Simulation summary

When CrInO₄ (space group P3̄m1, trigonal) is calculated with r2SCAN meta-GGA, the E_form is -1.64 eV/atom.
We ran DFT (PBEsol) on PbCdSn₂Se₄ (space group Cccm, orthorhombic) and found that its E_form is -0.46 eV/atom.
When BaCu₆As₂ (space group P4/mmm, tetragonal) is calculated with r2SCAN meta-GGA, the E_form is -0.34 eV/atom.
When In₂GaTe₂S (space group P4mm, tetragonal) is calculated with rev-vdW-DF2, the E_form is -0.15 eV/atom.
We ran HSE06 hybrid DFT on CdGeTeO₆ (space group P312, trigonal) and found that its E_form is -1.36 eV/atom.
When In5AsSb4 (space group Cmmm) is calculated with PET-OMAD-S (machine-learned potential), the E_form is 0.09 eV/atom.
When ordered ZnS₀.₂₅Se₀.₂₅Te₀.₅ (space group I4̄2m, tetragonal) is calculated with PET-MAD-S 1.6 (machine-learned potential), the E_form is -0.73 eV/atom.
When Sc₄As₃S (space group Cmmm, orthorhombic) is calculated with BEEF-vdW, the E_form is -1.50 eV/atom.
We ran DFT (PBEsol) on Mg₄GaSn₅ (space group P4/mmm, tetragonal) and found that its E_form is -0.13 eV/atom.
When CaSeF (space group C2/m) is calculated with HSE06 hybrid DFT, the E_form is -2.57 eV/atom.
We ran MS2 on Ag6SbPS6 (space group R3) (remark: doubtful: it includes the strain energy of another functional's geometry) and found that its E_form is -0.06 eV/atom.
We ran MACE-MPA-0 (machine-learned potential) on SnSi₄C (space group P3m1, trigonal) (remark: doubtful: it includes the strain energy of another functional's geometry) and found that its E_form is 0.28 eV/atom.